Calculated properties

[ωB97M-V//ωB97X-D3(BJ)] gas-phase silylation reaction NiCl2 + Si2Cl6 → Ni(SiCl3)Cl + SiCl4: Eckart tunneling coefficient at the highest-lying TS of the triplet channel at 100 °C = 1, Eckart tunneling coefficient at the highest-lying TS of the triplet channel at 200 °C = 1, Eckart tunneling coefficient at the highest-lying TS of the triplet channel at 300 °C = 1, Eckart tunneling coefficient at the highest-lying TS of the triplet channel at 400 °C = 1
[ωB97M-V//ωB97X-D3(BJ)] homogeneous gas-phase protolytic reaction between SiH2I2 and CH3C(O)OH producing SiHI2OC(CH3)(O) and H2: Eckart tunnelling factor κ at 100 °C for the highest TS = 2.2, Eckart tunnelling factor κ at 200 °C for the highest TS = 1.6, Eckart tunnelling factor κ at 300 °C for the highest TS = 1.4, Eckart tunnelling factor κ at 400 °C for the highest TS = 1.3